Computed values

Compound  Space group  Case  Functional  Remark  Result
the third transition state in the aqueous cleavage of the Si-N bond of Si(NH2)2F-NHSiH3 (a cluster model of silicon nitride) by water  -  6 further explicit waters, in pure water, associative path; at this point: 2 H transfers  B3LYP-D4/C-PCM  -  r(Si–N_leaving) 1.720 Å; imaginary frequency magnitude 488 1/cm
oxygen vacancy near the a-SiO$_2$/a-InGaZnO$_4$ interface (model 2)  -  1.2 Å deep in the a-InGaZnO$_4$ layer measured from interface 1, bonded to 1 In and 2 Zn  DFT-r2SCAN  one site in one model; one charge is only metastable; the glass itself may hold the carrier; the defect moves or rebonds away from this site; a nearby site is lower; not converged with the cell's size; a lower structure may be missing; the same calculation in HSE06 missed its lab check  (+2/+1) charge transition level above the a-InGaZnO$_4$ VBM 1.81 eV; (+2/0) charge transition level above the a-InGaZnO$_4$ VBM 1.55 eV
wurtzite AlN doped with 33.3% Lu on the cation sites  -  (0001) film, in-plane biaxial strain +3%, a single quasi-random Al$_{32}$Lu$_{16}$N$_{48}$ configuration, best (lowest) unconstrained path found for reversing P in 48 f.u.  DFT-PBEsol  not checked against measurements  energy barrier for polarization reversal 41.5 meV per formula unit
pair of bare Mo(110) and, as its reference, amorphous SiO$_2$ with 4.1 OH/nm²  -  initial uptake of MoO2Cl2 after the inhibitor benzotriazole (100 Pa; a layer with a one-molecule gap in each cell wherever it stays), p$_{precursor}$ = 10 Pa  transition-state theory on rev-vdW-DF2//r2SCAN+rVV10 (no better than guessing on published processes)  this method missed its lab check on sticking probabilities; first steps on ideal surfaces, not a film's selectivity; one patch of a glass that a learned potential made; the slab has a lower form; this approach missed its lab check on selectivity; uptake on Mo(110) may be too high; uptake on SiO2 may be too low  orders of magnitude by which uptake on Mo(110) is faster than on SiO$_2$ at 250 °C 7.3; orders of magnitude by which uptake on Mo(110) is faster than on SiO$_2$ at 400 °C 6.7
Rh(cyclo[C(CHCH3)CHCHCHCH])(cod) adsorbed on Rh(111)  -  cod: 1,5-cyclooctadiene  rev-vdW-DF2  some starts fell apart, so it may be short-lived  net atoms-in-molecules (AIM) charge of the adsorbate 0.01 e; adsorption-induced work function shift Δφ for a surface area of 1.57 nm² per adsorbate -1.28 eV; highest harmonic wavenumber of the adsorbate 3059 1/cm
gaseous InMe3(CO)  -  name: carbonyltrimethylindium  binary-encounter-Bethe (BEB) theory on Hartree-Fock orbitals with an ωB97M-V threshold  not checked against measurements  ionization rate constant K$_{iz}$ for Maxwellian electrons at T$_e$ = 2 eV 5.5e-16 m³/s; ionization rate constant K$_{iz}$ for Maxwellian electrons at T$_e$ = 3 eV 3.8e-15 m³/s; ionization rate constant K$_{iz}$ for Maxwellian electrons at T$_e$ = 5 eV 2.2e-14 m³/s; ionization rate constant K$_{iz}$ for Maxwellian electrons at T$_e$ = 10 eV 1.1e-13 m³/s
a-Si$_2$N$_2$O with NH$_2$, OH and NH surface densities of 1.7, 3.4 and 3.4 nm⁻²  -  Si2H6 adsorbed, 1.18 nm² of surface per supercell  HSE06-D3(BJ)//r2SCAN+rVV10  not checked against measurements; one patch of a glass that a learned potential made; the slab has a lower form  molecular adsorption energy, E(surface + molecule) − E(surface) − E(molecule) -0.59 eV
β-Ga$_2$O$_3$ (010), clean surface  -  ligand transfer O* + SiF4 → O-SiF3* + F*, which hands F to a top Ga atom (originally bonded to 3 O), periodic surface cell, 1.37 nm² in area  ωB97M-V//r2SCAN+rVV10  not checked against measurements; a higher saddle may lie on the way; the saddle covers only a later part of the step; the surface is metastable, as it has a lower form  activation energy from the adsorbed state 0.16 eV; transition state energy with respect to the separated reactants -1.98 eV
bcc Ta Σ3[1$\bar{1}$0](552)/(112) ATGB  -  -  DFT-r2SCAN  may depend on the cell's size  maximum interstitial hole radius (hole center to nearest nucleus) 2.09 Å
Ti2Ag  I4/mmm  r2SCAN structure  DFT-r2SCAN  -  ρλ along the a axis at constant λ 17.8 ×10⁻¹⁶ Ω m²; product of bulk resistivity and electron mean free path for current along c, with constant mean free path 10.8 ×10⁻¹⁶ Ω m²; ratio λ/⟨σ⟩ of mean free path to direction-averaged conductivity (constant λ) 14.6 ×10⁻¹⁶ Ω m²
Pca2₁ HfO$_2$ with Ce on 6.25% of cation sites, the dopants filling neighbouring cation planes one after another along b  -  cell and ions relaxed to zero stress, Hf$_{30}$Ce$_2$O$_{64}$ cell, single-domain state, 1 along the long axis, 3 along P measured from the fluorite phase  r2SCAN+rVV10  -  e33^clamped-ion 0.63 C m⁻²; internal-strain contribution to the piezoelectric constant e33 -2.20 C m⁻²; unrelaxed-ion elastic constant C33 444 GPa
amorphous Si3N4 with 4.3 NH2 and 4.3 NH per nm²  -  reaction [C2H3O2]* + Mo(cht)(CO)3 → [C2H3O2]Mo(cht)(CO)2* + CO (Mo(cht)(CO)3 = tricarbonyl(cycloheptatriene)molybdenum) at a full inhibitor layer of acetic acid (bound by AcOH + NH2* → C2H3O2* + NH3; 4.3 per nm²), less one molecule per cell,, 1.16 nm² cell  rev-vdW-DF2//r2SCAN+rVV10  not checked against measurements; its edge-sharing tetrahedra may be unusually reactive; one patch of a glass that a learned potential made; the slab has a lower form  energy of the adsorbed products relative to the separated reactants 0.37 eV
bare Ru(0001)  -  full inhibitor layer of acetic acid (bound by AcOH → C2H3O2* + ½ H2), 1.57 nm² cell, 7.6 molecules per nm²  r2SCAN+rVV10  -  mean oxygen-ruthenium bond length to the surface 2.08 Å; mean fragment charge (Bader) for the largest adsorbed piece of a molecule -0.57 e; inhibitor-induced change in the dipole moment of the cell, relative to the uninhibited surface, positive if its positive end points away from the surface 1.76 e Å
zinc-blende Si$_{0.5}$Ge$_{0.5}$  F$\bar{4}$3m, no. 216  silicon monovacancy paired with a boron dopant on a silicon site (V$_\text{Si}$–B$_\text{Si}$), an ordered alloy, charge -1, spin 1, about Cs symmetry, nucleus: Si with 4 Ge at 2.40 to 2.42 Å, 2.42 Å from the atom with the most spin, mean of 2 alike  PBEsol on HSE06 geometries  -  ∫(ρ↑ − ρ↓) dV over the atom's Voronoi cell 0.054 electrons
wurtzite-type AlN containing O at 6.25% of anion sites and charge-balancing cation vacancies at 2.08% of cation sites  -  (0001) film under +2% biaxial epitaxial strain, Al$_{47}$N$_{45}$O$_3$ cell  DFT (LDA)  the same calculation in HSE06 missed its lab check  calculated VBM–CBM gap (counting any defect levels) 3.26 eV
Ag_Ti substitutional defect in amorphous Ti$_{38}$B$_{25}$N$_{37}$  -  site-averaged  PBEsol on r2SCAN geometries  not checked against measurements; a learned potential made the glass; only 1 site gave a value; sites were chosen for an easy hop of the host's atom  ΔE‡ for the hop into a neighboring Ti vacancy 0.26 eV; ΔE$_a$ vs Ti self-diffusion, vacancy hop (barrier difference − binding) -0.71 eV